| compound | symmetry | case | functional | remark | result |
|---|---|---|---|---|---|
| wurtzite GaN with Sr on 25% of the cation sites and Ge on 25% of the cation sites | - | stress-free, one quasi-random Ga24Sr12Ge12N48 cell | r²SCAN+rVV10 | the gap is narrow, which makes responses unsure | effective polar phonon wavenumber perpendicular to c 429 cm-1; effective frequency of polar phonons polarised along c 400 cm-1 |
| V_N in the a-Al2O3/TaN(001) stack (two TaN(001) electrodes, O excess of 4.8 nm⁻²) | - | in the electrode's outer plane at interface 1, at a site bonded to 5 Ta, 8.0×10¹³ per cm² | DFT-r2SCAN | one site in one model | d_min(Ta–Ta) across the vacancy 2.87 Å |
| bare Ru(0001) slab | - | reaction [C2H3O2]* + RuCpEt(CO)2 → [C2H3O2]Ru(C5H5)Et(CO)* + CO (RuCpEt(CO)2 = dicarbonyl(cyclopentadienyl)(ethyl)ruthenium) at a full inhibitor layer of acetic acid (bound by AcOH → C2H3O2* + ½ H2; 7.6 per nm²), less one molecule per cell,, 1.57 nm² cell, gas at 10 Pa | transition-state theory on rev-vdW-DF2//r²SCAN+rVV10 | not checked against measurements; from a constrained structure, not a true saddle; the final products' energy is unknown; with estimated vibrations | log10 of the net turnover frequency in s⁻¹ at 150 °C, neglecting competing reactions -33.0; log10 of the net turnover frequency in s⁻¹ at 250 °C, neglecting competing reactions -27.3; log10 of the net turnover frequency in s⁻¹ at 350 °C, neglecting competing reactions -23.3 |
| gas-phase transition state [HfCl4···Si(OH)2(OSiH3)2]‡ leading to Hf(OSi(OH)(OSiH3)2)Cl3 + HCl | - | singlet path; second reactant: a molecular model of a geminal silanol; surface modeled: silica | ωB97X-D3(BJ) | another of the model's groups binds in the highest saddle, which may lie too low | length of the breaking Hf–Cl bond 2.71 Å; Hf–Cl Mayer BO (bond being broken) 0.46; length of the breaking H–O bond 1.44 Å; H–O Mayer BO (bond being broken) 0.20; r(Hf–O) for the bond being formed 2.12 Å; Mayer bond order of the incipient Hf···O bond 0.67 |
| one Ti atom on suspended single-layer 1H-MoSe2 with a vacancy cluster of one Mo plus its six nearest-neighbour Se atoms | - | - | r²SCAN+rVV10 | not checked against measurements; may not be converged; the empty opening is metastable; leaving the opening costs more | ΔE‡ for passage through the sheet from the most stable site 0.70 eV |
| amorphous Ga2O3 (a-Ga2O3) | - | O atom (bonded to 3 Ga; 2.61 Å from the defect) at an O vacancy holding one H (charge -1; as H on metal; the missing O was bonded to 3 Ga; nearest metals Ga at 1.5 Å, Ga at 1.7 Å, Ga at 2.2 Å, Ga at 2.9 Å and Ga at 3.4 Å) | HSE06 on r²SCAN geometries | such values missed their lab check; a learned potential made the glass; metals trap two of the electrons, and in HSE06 such forms are almost never as stable as charge +1; includes a lasting rearrangement of the glass | ¹⁷O quadrupole coupling C_Q (eQV_zz/h) 5.57 MHz |
| zinc-blende SiGe | F-43m | interstitial Zn, an ordered alloy, in its lowest form at each charge | DFT-HSE06 | not checked against measurements | principal value of the isotropic elastic dipole tensor, P, for q = 0 (positive = expansive) 7.4 eV |
| interstitial H in amorphous In-Ga-Zn oxide (In:Ga:Zn = 1:2:1) | - | 171-atom sample no. 3, Fermi level at the conduction band minimum, against ½H2 | DFT-HSE06 | a learned potential made the glass; the activation energy is too high, to judge by measurements | E_f + Em (lowest formation energy, long-range migration barrier), q = +1 0.61 eV |
| a-SiO2 slab with 4.1 surface OH per nm² | - | bis(cyclopentadienyl)cobalt adsorbed, 1.45 nm² cell | r²SCAN+rVV10 | one patch of a glass that a learned potential made; the slab has a lower form | supercell dipole moment change due to adsorption, positive when the positive end points to the vacuum 0.08 e Å; zero-point energy correction to the adsorption energy 0.06 eV; adsorption entropy ΔS_ads at 250 °C and 1 bar, harmonic approximation -173 J/(mol K) |
| bare Ta(110) | - | surface Ta atom (bonded to 10 Ta, and to 2 O and C of the adsorbate; level with the adsorbate-free surface's top heavy atom) beside reacted acetic acid (split into C2H3O (on Ta) and OH (on Ta)), coverage 0.81 per nm² | RPBE ΔSCF on r²SCAN+rVV10 geometries | other products may be lower | binding energy of the Ta 4f7/2 photoemission line (zero at the Fermi level, calibrated using one measured line) 22.33 eV; EB(Ta 4f7/2) − EB(substrate Ta 4f7/2) 0.76 eV |
| zinc-blende AlAs | F-43m | Hf on Al's site | DFT-HSE06 | this method missed its lab check on levels | ZPL (h⁺ capture at q = 0) 1.78 eV; relaxation energy E_rel (hole capture, initial charge 0) 0.15 eV; mean phonon energy Eph for capture of a hole by the 0 charge state 34 meV; lower-bound Huang-Rhys factor for capture of a hole by the defect with charge 0 4.3; crossing-point barrier for nonradiative multiphonon hole capture by the center in charge state 0 4.55 eV; luminescence band maximum for radiative capture of a hole by the defect with charge 0 1.64 eV |
| elementary step SiH3OC(CF3)(CHC(CF3)(O))* → SiH2OC(CF3)(CHC(CF3)(O))* + H* over the Cu(111) slab | - | - | harmonic transition-state theory on r²SCAN+rVV10//rev-vdW-DF2 | the same calculation in rev-vdW-DF2 missed its lab check on barriers; it probably has a faster way to split | log10(k1/s⁻¹), forward step, T = 200 °C 13.0; log10(k1/s⁻¹), forward step, T = 300 °C 13.1; log10(k1/s⁻¹), forward step, T = 400 °C 13.0; log10 of the reverse reaction rate per site in s⁻¹ at unit coverages and 300 °C 9.8; log10 of the reactive sticking coefficient at 300 °C 0.0 |
| gaseous Si(NH2)(NMe2)3 | - | name: aminotris(dimethylamino)silane | ωB97M-V//ωB97X-D3(BJ) | not checked against measurements | vertical ionization energy 7.91 eV; IE_ad 7.24 eV |
| InGaZnO4 (amorphous, low density, 5.53 g/cm³) | - | Zn atom (bonded to 4 O and 1 H; to 4 O without the defect; 1.88 Å from the defect) at interstitial H (charge -1; as H on metal; nearest metals Zn at 1.7 Å, Zn at 1.9 Å, Zn at 2.1 Å, Ga at 2.7 Å and Zn at 2.7 Å) | DFT-r2SCAN | such values missed their lab check; a learned potential made the glass; usually not the lowest form at this charge | zinc-67 quadrupolar coupling C_Q -19.6 MHz; electric-field-gradient (EFG) asymmetry η 0.21 |
| gas-phase reaction Hf(CH3O)3Cp + cyclo[NHSiH2NHSiH2] → Hf(cyclo[NSiH2NHSiH2])(CH3O)2Cp + CH3OH | - | second reactant: a molecular model of a silazane ring of two Si; surface modeled: silicon nitride | PBE0-D3(BJ)//ωB97X-D3(BJ) | not checked against measurements; a structure keeps a stray imaginary mode | ΔHr(T = 298 K) 31.1 kJ mol⁻¹ |
| an isolated pair of neutral He and O atoms | - | lowest electronic state found, relative to the separate atoms | scalar-relativistic r²SCAN | not checked against measurements | E_int at R = 1.2 Å 2.578 eV; E_int at R = 1.3 Å 2.209 eV; E_int at R = 1.4 Å 1.504 eV; E_int at R = 1.5 Å 1.018 eV; E_int at R = 1.6 Å 0.684 eV; E_int at R = 1.8 Å 0.302 eV |